Crystal  Space group  Case  Theory  Remark  Result
amorphous SiO2 with 4.1 Si-CH3 per nm²  -  band of the antisymmetric Si-C stretch of CH3 bonded to Si (mixed with the rock of CH3 bonded to Si; motion of the slab's own bonds; one mode per cell), 1.5 nm² cell  DFT-PBEsol  not checked against measurements; one small patch, and a learned potential made the glass  absolute IR intensity A per cell (E-field perpendicular to the surface) 0.1 km/mol
β-Ga2O3  C2/m  C on O's site next to Cl on O's site, charge 0, spin 1/2, on the O site with 3 Ga at a mean 1.91 Å and the O site with 4 Ga at a mean 2.01 Å, about Cs symmetry, nucleus: Ga with 3 O at 1.84 to 1.88 Å and 1 C at 1.91 Å, 1.91 Å from the atom with the most spin  r²SCAN on HSE06 geometries  this charge is never the stable one; the isotropic part lacks core polarization; in a test radical the isotropic part was over 25% off the all-electron value  isotropic hyperfine parameter a(⁶⁹Ga) -133 MHz; dipolar hyperfine coupling T(⁶⁹Ga) (A∥ = A_iso + 2T) 6.54 MHz
otherwise H-terminated Si(001)-(2×1)  -  reaction B(C2H5)2* → BH(C2H5)* + C2H4(g) (β-hydride elimination; the group's β H atom goes to the B atom that bore the alkyl) at the two atoms of one dimer (Si-B(C2H5)2 and Si-H), 2.36 nm² cell  r²SCAN+rVV10  -  ZPVE correction to the reaction energy to the separated products -0.19 eV
the reaction Ru(cymene)(tmm)* + O* → Ru(cymene)* + CH2C(CH2)CH2O* on Ru(0001) precovered with 5.0 O per nm²  -  1.59 nm² cell, cymene: p-cymene, tmm: trimethylenemethane  r²SCAN+rVV10//rev-vdW-DF2  the same calculation in rev-vdW-DF2 missed its lab check on clean surfaces' barriers; the clean surface's value is doubtful; DFT didn't follow the whole path; the clean surface's cell may differ in width; it binds differently on the clean surface  change in transition-state energy from the clean surface, with both energies relative to the gas -0.18 eV
gaseous TaH2(SiHCl2)Cp2  -  -  ωB97X-D3(BJ)  -  permanent electric dipole moment (μ) 6.43 D
polar orthorhombic (Pca21) Hf0.5Zr0.5O2 with Tb on 6.25% of the cation sites and compensating vacancies on 1.56% of the O sites  -  stress-free, one quasi-random Hf15Zr15Tb2O63 cell, uniform polarization reversal through the tetragonal structure  DFT-r2SCAN  not checked against measurements  ΔE_sw (switching barrier) 49.0 meV per formula unit; ΔE(reversed − initial), same dopant site occupancy 19.4 meV per formula unit; switched charge density along c divided by two (P_s) 47.1 μC cm⁻²
beta-trisilicon tetranitride  P63/m, No. 176  Se incorporated on the N sublattice (Se_N), charge +2, spin 1/2, on the N site with 3 Si at a mean 1.73 Å, about C3h symmetry, nucleus: N with 3 Si at 1.78 Å, 2.75 Å from the atom with the most spin, mean of 2 alike  DFT-HSE06  -  smallest-magnitude principal value of the ¹⁴N hyperfine tensor 9.86 MHz; principal component of A(¹⁴N) with the second-largest magnitude 9.86 MHz; ¹⁴N HFC tensor principal value of greatest magnitude 40.0 MHz; core-polarization contribution to the ¹⁴N isotropic hyperfine coupling constant -9.96 MHz
chlorine interstitial defect in a-In-Zn-O, In/Zn = 1/3  -  at a site where it rests at charge -1 as a chloride ion, with Cl bonded to Zn at 2.43 Å, Zn at 2.71 Å, Zn at 2.72 Å, In at 2.79 Å, Fermi level at the conduction band minimum, against ½Cl2  HISS  a learned potential made the glass; not checked against measurements; one site in one model; includes a lasting rearrangement of the glass  formation energy in charge state -1 -0.75 eV
gas-phase ion-pair formation e⁻ + Ni(MeCp)F → NiF⁻ + MeCp⁺ + e⁻  -  -  CCSD(T)//ωB97X-D3(BJ)  not checked against measurements; a ground state's spin is unsure; an electronic state is unsure  thermochemical threshold at 0 K 10.66 eV
atomic Cl on AlCl-precovered (4.9 nm⁻²) Al/Rh-terminated RhAl(110)  -  1.01 nm² cell  rev-vdW-DF2  an adsorbed state may be short-lived  net atoms-in-molecules (AIM) charge of the adsorbate -0.70 e; ΔΦ (after minus before adsorption) -0.67 eV; ω_max of the adsorbate (harmonic) 217 cm-1
orthorhombic Hf0.5Zr0.5O2 thin film between (111)-oriented TiN electrodes, with 5.6 additional oxygen atoms per square nanometer  -  Zr atom (bonded to 6 O at 2.08 to 2.40 Å and 1 N at 2.10 Å; bonded to the added N; 2.7 Å into the orthorhombic Hf0.5Zr0.5O2 from the electrode's outer plane that the polarization points away from) at N on O's site (1.3 Å outside the electrode's outer plane that the polarization points away from) in a stack  PBEsol ΔSCF on r²SCAN geometries  atoms' shifts narrowly missed their lab check; one small model of the interface; the oxide has a head-to-head domain wall; a final state screened by an electron from the metal, up to 1 eV under the poorly screened one; the oxide's binding energies are probably too high  Fermi-referenced Zr 3d binding energy of the solid minus the vacuum-referenced value for ZrF4 gas -9.19 eV
bare In0.5Ga0.5As(110)  -  Cl atom (in ClH2Si; bonded to Si) of reacted SiH2Cl2 (split into ClH2Si (on As) and Cl (on Ga)), coverage 0.69 per nm²  r²SCAN+rVV10  the alloy is an ordered stand-in; other products may be lower  bonded Cl–Si distance 2.10 Å; z − z(top heavy atom of the adsorbate-free surface) 1.4 Å
uncovered (0001) face of cobalt  -  O atom (bonded to C, and to 2 Co of the surface) of intact adsorbed tricarbonyl(1,3-cyclohexadiene)ruthenium, coverage 1.19 per nm²  r²SCAN ΔSCF on r²SCAN+rVV10 geometries  not checked against measurements  core-level O 1s binding-energy shift (relative to O bonded to C in gaseous Ru(chd)(CO)3, after adding the adsorbate-free surface's work function) -2.66 eV; initial-state part of the O 1s shift (relative to O bonded to C in gaseous Ru(chd)(CO)3, after adding the adsorbate-free surface's work function) 0.38 eV; final-state (screening) part of the O 1s shift (relative to O bonded to C in gaseous Ru(chd)(CO)3, after adding the adsorbate-free surface's work function) -3.04 eV
amorphous HfO2 with 6.7 F atoms/nm²  -  surface O atom (bonded to 3 Hf, and to In of the adsorbate; 3.2 Å below the adsorbate-free surface's top heavy atom) beside intact adsorbed InMe3, coverage 0.84 per nm²  r²SCAN+rVV10  one small patch, and a learned potential made the glass; the surface is metastable, as it has a lower form  min. O-Hf bond distance 2.12 Å; longest O–Hf bond 2.18 Å; substrate–adsorbate bond distance d(O–In) 2.35 Å
a shorted capacitor of wurtzite AlN (0001) between Pt(111) electrodes  -  8 cation planes thick, fcc Pt strained to fit the film, abrupt single-domain model, with 2/3 N added for each outermost cation at its top interface, polarized toward the top interface, at the interface that the polarization points toward  r²SCAN+rVV10  not checked against measurements; an electrode reconstructed  number of contacts from film N to electrode Pt, normalized by interface area 24.0 per nm²; shortest N(film)–Pt(electrode) distance 1.99 Å; mean separation of film N and electrode Pt atoms in contact across the interface 2.03 Å; number of contacts from film Al to electrode Pt, normalized by interface area 8.0 per nm²; shortest Al(film)–Pt(electrode) distance 2.60 Å; mean separation of film Al and electrode Pt atoms in contact across the interface 2.74 Å
uncovered (111) face of copper  -  O atom (bonded to C; O-C 1.14 Å) of intact adsorbed Ni(CO)4, coverage 1.14 per nm²  PBEsol ΔSCF on r²SCAN+rVV10 geometries  not checked against measurements; a charge-transfer final state, so the main line may lie higher  BE(O 1s) + Φ(adsorbate-free surface) − BE(O 1s, O bonded to C in Ni(CO)4 gas) -1.92 eV
fourth transition state in the aqueous cleavage of the Si-O bond of Si(NH2)3-OSiH3 (a cluster model of silicon oxynitride) by H2PO4⁻  -  3 further explicit waters, etchant at 1 mol/L, associative path; at this point: Si-O forms  ωB97M-V/SMD//B3LYP-D4  -  Wiberg bond index (WBI) for the Si-O bond to the departing group 0.69; partial charge on the central Si from IAO population analysis 1.80 e; leaving O atom charge (IAO) -1.02 e; Wiberg index for the partially formed Si-O bond 0.10
lithium fluoride (LiF)  Fm-3m, No. 225  in tension along [100], other stresses relaxed  DFT-r2SCAN  not checked against measurements; in r2SCAN an instability sets in before the peak  ε_eng at peak tensile stress 17.5 %
rutile GeO2  P42/mnm  W on Ge's site, charge +1, 1 unpaired electron, no free-carrier scattering, averaged over directions  PBEsol (partly with r²SCAN force constants) + T-matrix and Boltzmann transport  the same calculation in r2SCAN missed its lab check on dopants that give free carriers; the defect's scattering is probably a little low; leaves out scattering by the defect's spin or reorientation  defect concentration n_d that lowers κ_L by 10% at room temperature 2.9e+19 per cm³; defect concentration n_d that lowers κ_L by 50% at room temperature 5.1e+20 per cm³
bare 4H-SiC(11-20)  -  surface Si atom (bonded to 3 C, and to N of the adsorbate; level with the adsorbate-free surface's top heavy atom) beside intact adsorbed SiMe3(NMe2), coverage 0.93 per nm²  r²SCAN+rVV10  at best metastable, as a reacted form is lower  min. Si-C bond distance 1.80 Å; longest Si–C bond 1.93 Å; substrate–adsorbate bond distance d(Si–N) 1.99 Å
reaction AlH2(Me-amd)* → AlH2* + Me-amd* on Al/Cu-terminated θ-CuAl2(101)  -  Me-amd: N,N'-dimethylacetamidinate  rev-vdW-DF2  this method missed its lab check  E_a from the adsorbed reactant 0.37 eV; transition-state energy referenced to the vapor-phase reactant -1.23 eV
a-InGaZnO (In:Ga:Zn = 2:1:3)  -  O atom (bonded to 3 In at 2.05 to 2.10 Å), defect-free, quenched sample 7  r²SCAN with semicore states  such values missed their lab check; a learned potential made the glass  ¹⁷O quadrupole coupling constant (C_Q) 5.52 MHz
a bilayer of HfSSe (Se-Hf-S from the bottom) on GaSe in AbbA CaB stacking  -  sites lettered from the bottom, anions in capitals, strained to a common lattice  HSE06 on r²SCAN+rVV10 geometries  not checked against measurements  calculated bandgap energy 1.39 eV
near-interfacial O_i defect in an a-Al2O3/a-In3GaZn2O8 stack  -  6.2 Å into the amorphous In3GaZn2O8 from interface 2, bonded to 1 In + 2 O at charge +2, bonded to 2 In + 1 Zn at charge -2  DFT-r2SCAN  one site in one model; the defect moves or rebonds away from this site; its depth differs with its charge; the same calculation in HSE06 missed its lab check  U_eff (q = 0) 0.51 eV
an O vacancy in amorphous In-Ga-Zn oxide (In:Ga:Zn = 10:1:1)  -  Fermi level at the conduction band minimum, against ½O2  HISS  a learned potential made the glass; not checked against measurements; some of its traps are shallow in r2SCAN, and may ionise in a larger cell  standard deviation of the formation energy over sites, charge state 0 0.43 eV
cubic yttrium sesquioxide  -  H interstitial paired with N incorporated on the O sublattice (H_i–N_O), charge -1, spin 1/2, about C1 symmetry, nucleus: Y with 6 O at 2.24 to 2.39 Å, 3.78 Å from the atom with the most spin  DFT-HSE06  hardly checked against measurements for such a metal; this charge is never the stable one; the orbital term is left out, and may be large; the isotropic part lacks core polarization  smallest-magnitude principal component of A(⁸⁹Y) -22.1 MHz; intermediate-magnitude principal value of the ⁸⁹Y hyperfine tensor -23.3 MHz; largest-magnitude principal value of the ⁸⁹Y hyperfine tensor -31.3 MHz
W lattice diffusion in face-centred cubic Ir  -  -  DFT-PBEsol  the same calculation in r2SCAN missed its lab check  activation energy for diffusion (including any defect formation energy) 5.16 eV
the reactant complex of the gas-phase ligand exchange Ti(C2H5)F3 + Zn(C2H5)2 → Ti(C2H5)2F2 + Zn(C2H5)F  -  singlet  PW6B95-D3(BJ)//ωB97X-D3(BJ)  not checked against measurements  ΔH(298 K) relative to separated reactants -21.3 kJ/mol
erbium-doped Hf0.5Zr0.5O2 in the polar Pca2_1 phase, Er on 6.25% of cation sites with compensating V_O on 1.56% of O sites  -  (001) film at -2% biaxial strain, one quasi-random Hf15Zr15Er2O63 cell, uniform polarization reversal through the tetragonal structure  r²SCAN+rVV10  not checked against measurements  ΔE_sw (switching barrier) 44.7 meV per formula unit; ΔE(reversed − initial), same dopant site occupancy 16.4 meV per formula unit; switched charge density along c divided by two (P_s) 54.4 μC cm⁻²
Mo at the coincidence interface of Ru(0001) with TiN(001)  -  one solute atom per 1.01 nm², matched at 16:11 surface cells, rotated by 4.3°, TiN strained by 3.1% and -0.2%  DFT-PBEsol  not checked against measurements; an idealized interface, with no sites tried inside the TiN  segregation energy at the most stable site, relative to a substitutional site in bulk Ru (negative = favorable segregation) -0.32 eV
HfSiO4  I41/amd  Al on Si's site next to Y on Hf's site, charge -1, spin 1/2, about Cs symmetry, nucleus: O with 1 Si at 1.63 Å and 2 Hf at 2.11 to 2.29 Å, 2.73 Å from the atom with the most spin, mean of 2 alike  DFT-HSE06  -  local p-channel spin population (PAW-sphere projection) 0.030 electrons
polar orthorhombic (Pca21) HfO2 with Ce on 6.25% of the cation sites  -  clamped to the polar phase's (001) plane at +3% biaxial strain, in its own lowest orientation, one quasi-random Hf30Ce2O64 cell  DFT (LDA)  not checked against measurements  shortest pseudocubic lattice parameter 4.904 Å; b_pc (a_pc ≤ b_pc ≤ c_pc) 5.156 Å; longest pseudocubic lattice constant 5.356 Å